Computed values

## 3C-SiC (F-43m) with Mg on 1.56% of the C sites (7.6×10²⁰ cm⁻³), periodic array of neutral dopants, at the undoped r2SCAN lattice, site symmetry 3m, no spin-orbit coupling
r²SCAN results
remark: not checked against measurements; another form is close in energy, and other methods may prefer it
rms hole–impurity matrix element times supercell volume at momentum transfer 0.62 Å⁻¹, 0.14 eV from the band edge: 16 eV Å³

## InAlP2 (P-4m2) with Cd on 12.5% of the Al sites (1.4×10²¹ cm⁻³), ordered alloy, periodic array of neutral dopants, at the undoped r2SCAN lattice, no spin-orbit coupling
TASK on r²SCAN geometries results
remark: not checked against measurements
rms hole–impurity matrix element times supercell volume at momentum transfer 0.78 Å⁻¹, 0.21 eV from the band edge: 73 eV Å³

## F-43m BP with [Ge_P] = 2.7×10²¹ cm⁻³ (6.25% of P sites), periodic dopants in charge state q = 0, undoped lattice parameters from r2SCAN, w/o SOC
HSE06 on r²SCAN geometries results
remark: not checked against measurements
rms hole–impurity matrix element times supercell volume at momentum transfer 0.98 Å⁻¹, 0.48 eV from the band edge: 110 eV Å³

## P-4m2 GaAlAs₂ with 6.8×10²⁰ Zn atoms/cm³ occupying 6.25% of the Ga positions, ordered alloy, periodically repeated neutral dopants, lattice constants fixed at the undoped r2SCAN values, no SOC
HSE06 on r²SCAN geometries results
remark: not checked against measurements
rms hole–impurity matrix element times supercell volume at momentum transfer 0.55 Å⁻¹, 0.21 eV from the band edge: 9 eV Å³

## CdTe (F-43m) with N on 1.56% of the Te sites (2.3×10²⁰ cm⁻³), periodic array of neutral dopants, at the undoped r2SCAN+rVV10 lattice, no spin-orbit coupling
r²SCAN results
remark: not checked against measurements
rms hole–impurity matrix element times supercell volume at momentum transfer 0.42 Å⁻¹, 0.12 eV from the band edge: 9 eV Å³

## ZnSe (F-43m) with N on 6.25% of the Se sites (1.4×10²¹ cm⁻³), periodic array of neutral dopants, at the undoped r2SCAN lattice, no spin-orbit coupling
HSE06 on r²SCAN geometries results
remark: not checked against measurements
rms hole–impurity matrix element times supercell volume at momentum transfer 0.78 Å⁻¹, 0.21 eV from the band edge: 14 eV Å³

## AlSb (F-43m) with Mg replacing 1.56% of the Al atoms (2.7×10²⁰ cm⁻³), ordered neutral dopants, r2SCAN+rVV10 lattice parameters of the pristine host, spin-orbit coupling neglected
TASK on r²SCAN geometries results
remark: not checked against measurements
rms hole–impurity matrix element times supercell volume at momentum transfer 0.44 Å⁻¹, 0.16 eV from the band edge: 45 eV Å³

## γ-InSe (R3m) with Cd on 2% of the In sites (3.4×10²⁰ cm⁻³), bulk layered crystal, periodic array of neutral dopants, site beside 3 Se and 1 In (in its layer's upper half, along z), at the undoped r2SCAN+rVV10 lattice, site symmetry 3m, no spin-orbit coupling
r²SCAN on r²SCAN+rVV10 geometries results
remark: not checked against measurements; another form is close in energy, and other methods may prefer it
rms hole–impurity matrix element times supercell volume at momentum transfer 0.62 Å⁻¹, 0.27 eV from the band edge: 100 eV Å³

## GaSb (F-43m) with Mg replacing 1.56% of the Ga atoms (2.7×10²⁰ cm⁻³), ordered neutral dopants, r2SCAN+rVV10 lattice parameters of the pristine host, spin-orbit coupling neglected
r²SCAN results
remark: not checked against measurements
rms hole–impurity matrix element times supercell volume at momentum transfer 0.45 Å⁻¹, 0.22 eV from the band edge: 42 eV Å³

## 2H-phase WS₂ (P63/mmc) with 1% Sb-for-S substitution (dopant concentration 3.7×10²⁰ cm⁻³), ordered uncharged dopants in a bulk layered crystal, r2SCAN+rVV10-optimized lattice of the undoped material, spin-orbit effects ignored
LAK on r²SCAN+rVV10 geometries results
remark: not checked against measurements
rms hole–impurity matrix element times supercell volume at momentum transfer 0.46 Å⁻¹, 0.34 eV from the band edge: 73 eV Å³

## InSb (F-43m) with Be replacing 3.12% of the In atoms (4.5×10²⁰ cm⁻³), ordered neutral dopants, r2SCAN+rVV10 lattice parameters of the pristine host, spin-orbit coupling neglected
HSE06 on r²SCAN geometries results
remark: not checked against measurements
rms hole–impurity matrix element times supercell volume at momentum transfer 0.48 Å⁻¹, 0.25 eV from the band edge: 44 eV Å³

## F-43m AlSb with [Be_Al] = 1.1×10²¹ cm⁻³ (6.25% of Al sites), ordered neutral dopants, r2SCAN+rVV10 lattice parameters of the pristine host, spin-orbit coupling neglected
LAK on r²SCAN geometries results
remark: not checked against measurements
rms hole–impurity matrix element times supercell volume at momentum transfer 0.72 Å⁻¹, 0.22 eV from the band edge: 39 eV Å³

## P-4m2 Si₃Ge with 1.9×10²⁰ In atoms/cm³ occupying 0.521% of the Si positions, ordered alloy host, neutral periodic dopants, site surrounded by 2 Si and 2 Ge, undoped r2SCAN lattice kept, Wyckoff site symmetry mm2, no SOC
LAK on r²SCAN geometries results
remark: not checked against measurements; another form is close in energy, and other methods may prefer it
rms hole–impurity matrix element times supercell volume at momentum transfer 0.40 Å⁻¹, 0.08 eV from the band edge: 420 eV Å³